{"formula": "InGa2N3", "sg": "Cm", "xc": "r2SCAN+rVV10", "shear modulus [GPa]": 85, "elastic modulus [GPa]": 219}
{"formula": "Fm-3m ScSb(100) on P42/mnm SnO2(110)", "xc": "r2SCAN+rVV10 with HSE06 band edges", "remark": "this method failed a lab check: a barrier's change between two metals on one substrate", "n-SBH [eV]": -0.497, "p-SBH [eV]": 3.35}
{"formula": "cubic NbN(100) on an AgGaSe₂(101) substrate", "xc": "r2SCAN+rVV10", "remark": "this method failed a lab check: work of separation", "work of separation per unit area [J/m2]": 1.14}
{"formula": "film of monoclinic HfO₂(10-1) on NaHF₂(01-12)", "xc": "r2SCAN+rVV10 with HSE06 band edges", "valence band offset ΔEv (positive if lower in NaHF₂) [eV]": 3.62, "conduction band offset ΔEc (positive if lower in NaHF₂) [eV]": -0.124}
{"formula": "rhombohedral MgNi₁₆Sr₂", "sg": "R3m, rhombohedral", "xc": "r2SCAN", "mass density [g/cm3]": 7.61, "energy relative to the most stable decomposition products [meV/atom]": 41, "energy of cohesion [eV atom⁻¹]": 4.20, "density of states at the Fermi energy [per eV per atom]": 0.98}
{"formula": "BiO₂(11-1) on a RbH(110) substrate", "xc": "r2SCAN+rVV10", "work of separation per unit area [J/m2]": 0.995, "shortest interatomic distance across the interface [Å]": 1.86, "interfacial dipole [eV]": 1.62}
{"formula": "Ga0.8125Al0.1875N/In0.25Al0.125Ga0.625N on a (0001) Ga0.8125Al0.1875N substrate", "xc": "HSE06 with spin–orbit coupling", "remark": "this method failed a lab check: barrier for holes", "valence band offset ΔEv (positive if lower in In₀.₂₅Al₀.₁₂₅Ga₀.₆₂₅N) [eV]": -0.389}
{"formula": "film of CaCd₂As₂(0001) on Si(100), lattice match 3", "xc": "r2SCAN+rVV10 with HSE06 band edges", "valence band offset ΔEv (positive if lower in Si) [eV]": -0.268, "conduction band offset ΔEc (positive if lower in Si) [eV]": -0.478}